Calculated properties

- rhombohedral Zn2Cd3Se2Te3 (space group #160): DFT (r2SCAN) lowest optical phonon at the zone centre (negative if imaginary) 22.16 cm⁻¹, mean lattice thermal conductivity at 300 K 2.626 W/(m K), lattice thermal conductivity across the c axis at 300 K 2.684 W/(m K), mean lattice thermal conductivity at 300 K with a single isotope of each element 2.657 W/(m K)
- rhombohedral Al5In2As6Sb (space group #160): vdW-DF3-opt2 (remark: doubtful: it includes the strain energy of another functional's geometry) energy of formation -0.4 eV per atom
- Na2BrCl (space group P4/nmm), 4 + 4 superlattice: HSE06+BSE refractive index at 589 nm with excitons 1.851
- CoAsO4 (space group C2/m), +2.4% biaxial strain in the (100) plane: HSE06+D3(BJ) volume 10 Å³ per atom
- Ba3SnN (space group Pm-3m): PET-OMAD-S (machine-learned potential) bulk modulus 33 GPa
- tetragonal GaAuTiSc (space group #99), with the lattice vectors of ScTiIrGa: DFT (PBEsol) calculated band gap 0.0 eV
- trigonal LaLi2S3 (space group #164): PET-OMat-S (machine-learned potential) elastic constant C11 78.78 GPa, elastic constant C12 36.57 GPa, elastic constant C13 26.08 GPa, elastic constant C33 45.06 GPa, elastic constant C44 -28.39 GPa
- tetragonal AuCuLu10 (space group #139), +2.4% strain applied along the [001] axis: DFT (r2SCAN) mean transverse strain -0.634 %
- rhombohedral Ga3In2AsP4 (space group #160): PBE0 calculated band gap 1.7 eV
- Cr2FeCo3Ga2C2 (space group Fmmm): DFT (r2SCAN) energy of formation 0.0 eV per atom
- orthorhombic Al5Mo3 (space group #65): GAM energy of formation -0.2 eV per atom
- Cs3BS3 (space group P63/m): DFT (r2SCAN) energy of formation -1.2 eV per atom
- scheelite-type YVO4 (space group I41/a), -3% biaxial strain in the (100) plane: r²SCAN+D3(BJ) calculated band gap 3.0 eV [experiment: unstrained YVO4 (I41/amd): band gap 3.8 eV]
- orthorhombic Rh2SnCu9 (space group #71): DFT (r2SCAN) volume 13 Å³ per atom
- cubic ZnPtAgMg (space group #216): DFT (PBEsol) elastic constant C44 73.11 GPa, Drude plasma energy (mean over directions) 7.936 eV, resistivity times mean free path, ρλ (mean over directions) 8.689 10⁻¹⁶ Ω m², Poisson's ratio (Hill average) 0.393
- rhombohedral W2TaB6 (space group #166), -0.5% strain applied along the [11-20] axis: DFT (PBEsol) lowest optical phonon at the zone centre (negative if imaginary) 108.7 cm⁻¹